a-Si$_{3}$N$_{4}$ with 4.3 NH$_{2}$/nm² and 4.3 NH/nm², reaction N-H* + Ru(acac)3 → N-Ru(acac)2* + Hacac (Ru(acac)3 = tris(acetylacetonato)ruthenium) at a full inhibitor layer of acetic acid (bound by AcOH + NH2* → C2H3O2* + NH3; 4.3 per nm²), 1.16 nm² cell by rev-vdW-DF2//r2SCAN+rVV10 (remark: not checked against measurements; crowded by its periodic images; from a constrained structure, not a true saddle; its edge-sharing tetrahedra may be unusually reactive; one patch of a glass that a learned potential made; the slab has a lower form) -> activation barrier (from the adsorbed state) 4.10 eV
H-terminated Si(111) (one H per surface Si atom), etch step (*Si)SiHCl2 + HF(g) → *SiH + SiHCl2F(g) (HF breaking the last Si-Si back bond), 1.15 nm² cell by RPBE//r2SCAN+rVV10 (remark: r2SCAN+rVV10 missed its lab check on barriers) -> activation barrier (from the adsorbed state) 1.57 eV, transition-state energy (relative to the separated reactants) 1.55 eV, reverse barrier (from the adsorbed products) 2.81 eV
amorphous AlOF, ligand transfer F* + BCl3 → Cl* + BFCl2, which hands Cl to a top Al atom (originally bonded to 4 F and 2 O), 1.39 nm² cell by r2SCAN+rVV10 (remark: this method missed its lab check on barriers; a lower path may exist; much of the barrier may be the way back from a partly reacted state; one site of one small amorphous model; the barrier may be largely the molecule's release from another site; the starting site has a lower form) -> activation barrier (from the adsorbed state) 0.52 eV, transition-state energy (relative to the separated reactants) -0.11 eV, reverse barrier (from the adsorbed products) 0.83 eV, overall barrier (largest rise from any state to a later one, desorption included) 0.67 eV
bare Si$_{0.5}$Ge$_{0.5}$(100) in the p(2×2) buckled-dimer reconstruction, reaction AsH3 → AsH2* + H*, 1.22 nm² cell by optB88-vdW//r2SCAN+rVV10 (remark: r2SCAN+rVV10 missed its lab check on barriers; a lower path may exist; one random arrangement of the alloy) -> activation barrier (from the adsorbed state) 0.34 eV, transition-state energy (relative to the separated reactants) -0.45 eV
Cu$_{2}$O(100) with a bridging OH density of 5.6 nm⁻², as a model of the native oxide on Cu, reaction O-H* + MoOCl4 → O-MoOCl3* + HCl, 1.43 nm² cell by optB88-vdW//r2SCAN+rVV10 (remark: r2SCAN+rVV10 missed its lab check on barriers; a spin crossing wasn't calculated; an electron probably moves on adsorption) -> activation barrier (from the adsorbed state) 0.65 eV
H:InP(001)-2×2, reaction Zn(C2H5)2(g) + H* → ZnC2H5* + C2H6(g) (exchange with a surface group; the molecule's C atom bonds to the surface group's H atom, and the rest of the molecule stays on the surface) at a surface P atom, one H on each dimer, 1.39 nm² cell by RPBE//r2SCAN+rVV10 (remark: not checked against measurements) -> activation barrier (from the adsorbed state) 0.85 eV, transition-state energy (relative to the separated reactants) 1.17 eV, reverse barrier (from the adsorbed products) 2.01 eV, overall barrier (largest rise from any state to a later one, desorption included) 1.17 eV
methylated amorphous SiO$_{2}$ as a model for SiOCH, with 2.8 Si–CH$_{3}$ nm⁻² and 1.4 OH nm⁻², reaction O-H* + MoCp2H2 → O-MoH2(C5H5)* + CpH (MoCp2H2 = bis(cyclopentadienyl)dihydridomolybdenum), 1.45 nm² cell by r2SCAN+rVV10 (remark: this method missed its lab check on barriers; one patch of a glass that a learned potential made; the slab may have a lower form) -> activation barrier (from the adsorbed state) 1.82 eV, transition-state energy (relative to the separated reactants) 0.93 eV
clean Si0.75Ge0.25(001)-2×1, strained to the lattice of Si (−1.0%), reaction BH3(g) → BH2* + H* (dissociative adsorption) at the two atoms of one dimer (bare Ge and bare Ge), 2.36 nm² cell by RPBE//r2SCAN+rVV10 (remark: r2SCAN+rVV10 missed its lab check on barriers; one random arrangement of the alloy) -> activation barrier (from the adsorbed state) 0.18 eV, transition-state energy (relative to the separated reactants) -0.75 eV, reverse barrier 0.09 eV